{"compound": "one Ni atom on unsupported monolayer h-BN with one missing N atom", "method": "r²SCAN+rVV10", "remark": "not checked against measurements; leaving the opening costs more", "barrier to pass through the sheet from where it lands (from above) [eV]": 2.66, "barrier to pass through the sheet from where it lands (from below) [eV]": 2.66}
{"compound": "a 5-layer stack of MoS2 in AbA BcB CaC AcA CbC stacking", "system": "sites lettered from the bottom, anions in capitals", "method": "HSE06 on r²SCAN+rVV10 geometries", "remark": "not checked against measurements", "calculated band gap [eV]": 1.45}
{"compound": "one Sc atom on free-standing pristine monolayer 1H-MoTe2", "method": "RPBE on r²SCAN+rVV10 geometries", "remark": "the same calculation in r2SCAN+rVV10 missed its lab check", "binding energy (at its deepest site, against the free atom, positive if bound) [eV]": 2.73, "energy relative to the free atom (at the transition state for passing through) [eV]": -0.44}
{"compound": "Si-N cleavage reaction in silicon nitride wet etching by aqueous OH⁻ (model cluster Si(NHSiH3)F2-NHSiH3)", "system": "extra explicit waters: 3, etchant: 1 M, mechanism: associative, path: alternative to the lowest found", "method": "LC-ωPBE-D3(BJ)/SMD//B3LYP-D4", "remark": "this method missed its lab check; ωB97M-V's Si-N barriers are far below those from measured etch rates", "Gibbs energy barrier at 25 °C (largest rise from the reactants or any minimum reached first) [kJ/mol]": 54.8}
{"compound": "Cu", "space_group": "Fm-3m", "system": "solute In on the (100) surface, surface: vicinal (9 -1 1), unreconstructed, step direction: [011], terrace width: 11.4 Å, line density: 1 In per 7.6 Å of step, site: terrace center, top layer, substituting Cu", "method": "DFT (PBEsol)", "height above the unrelaxed terrace [Å]": 0.47, "shortest In-Cu distance [Å]": 2.62}
{"compound": "the reaction SiHI3* → SiI3* + H* on Si-terminated tetragonal MoSi2(112)", "method": "optB88-vdW//rev-vdW-DF2", "remark": "the same calculation in rev-vdW-DF2 missed its lab check; a pose with a barely broken bond is lower; further bonds break past the saddle", "activation barrier from the adsorbed reactant [eV]": 0.28}
{"compound": "amorphous In-Zn oxide (In:Zn = 1:2)", "system": "O atom (bonded to 2 In and 2 Zn at 1.97 to 2.20 Å) (the lower in coupling of 2 such), defect-free, quenched sample 1", "method": "HSE06 on r²SCAN geometries", "remark": "such values missed their lab check; a learned potential made the glass", "quadrupole coupling C_Q of ¹⁷O [MHz]": 1.41}
{"compound": "amorphous Ga-Zn oxide (Ga:Zn = 1:5)", "system": "11 O atoms (those within 4 Å of the defect) at an O vacancy (charge +2; the missing O was bonded to 1 Ga and 2 Zn; nearest metals Zn at 2.0 Å, Ga at 2.0 Å, Zn at 2.5 Å, Zn at 3.2 Å and Ga at 3.2 Å)", "method": "DFT (r2SCAN)", "remark": "not checked against measurements; a learned potential made the glass; without the cell's charged background, about 0.2 eV higher per unit of positive charge", "mean initial-state O 1s binding-energy shift (relative to the same atoms without the defect) [eV]": 0.35}
{"compound": "rutile SnO2", "system": "interstitial magnesium atom, chemical potentials referenced to the elemental phases", "method": "r²SCAN with HSE06 band edges", "remark": "a lower state may be missing; not checked against measurements", "formation energy with Fermi level in mid gap [eV]": -3.82, "most stable charge with Fermi level in mid gap [e]": 2}
{"compound": "monoclinic ZrO2", "system": "copper at the zirconium position, charge -2, spin 1/2, about C1 symmetry, nucleus: Zr with 7 O at 2.01 to 2.31 Å, 3.6 Å from the atom with the most spin", "method": "DD-PBE0 on HSE06 geometries", "remark": "hardly checked against measurements for such a metal; the isotropic part is numerically unsure by about 3 MHz; the isotropic part lacks core polarization", "isotropic ⁹¹Zr hyperfine coupling a [MHz]": -6.09}
{"compound": "alpha-quartz SiO2", "system": "chromium hopping between interstitial positions, path: the lowest for long-range travel along one line, charge +2", "method": "DFT (r2SCAN)", "remark": "the supercell may bias an open shell's anisotropy; not checked against measurements", "slope of the migration barrier with tensile biaxial strain in the (001) plane [meV/%]": -23, "slope of the migration barrier with tensile strain under uniaxial stress along [100] (minimum over orientations) [meV/%]": -24, "slope of the migration barrier with tensile strain under uniaxial stress along [100] (maximum over orientations) [meV/%]": -1}
{"compound": "β-Si3N4 (0001) with surface densities of 6.0 nm⁻² for NH2 and 6.0 nm⁻² for NH", "system": "Ti atom (in C9H21O3Ti; bonded to 3 O, and to N of the surface) of the adsorbed product of the step N-H* + Ti(OiPr)4 → N-Ti(OiPr)3* + iPrOH, coverage 0.67 × 10¹⁴ cm⁻²", "method": "r²SCAN ΔSCF on r²SCAN+rVV10 geometries", "remark": "not checked against measurements; the product may have lower forms; less sure, as electrons probably drifted into a level that the hole pulls down; less sure for a transition metal in a compound", "core-level Ti 2p3/2 binding-energy shift (relative to Ti bonded to 4 O in gaseous Ti(OiPr)4) [eV]": -1.39, "final-state (screening) part of the Ti 2p3/2 shift (relative to Ti bonded to 4 O in gaseous Ti(OiPr)4) [eV]": -1.09}